First-principles data

## hydroxylated α-cristobalite SiO2(101) (single silanols, 4.9 OH/nm²), O atom (in C6H19HfInN3O2; bonded to Hf and In; accepting an H bond from O) of the adsorbed product of the step In-O-H* + Hf(NMe2)4 → In-O-Hf(NMe2)3* + HNMe2 (earlier: InMe3 binds at O-H and loses Me as CH4, then H2O replaces the grafted group's Me with OH, releasing CH4 (twice)), coverage 0.61 per nm²
r2SCAN ΔSCF on r2SCAN+rVV10 geometries results
remark: its lab check passed, but had no case like this; the product may have lower forms
core-level O 1s binding energy (from the vacuum level of the adsorbate-free surface, calibrated to one measured line): 536.04 eV
core-level O 1s binding-energy shift (relative to the substrate's own line): -1.93 eV
initial-state part of the O 1s shift (relative to the substrate's own line): -0.52 eV
final-state (screening) part of the O 1s shift (relative to the substrate's own line): -1.41 eV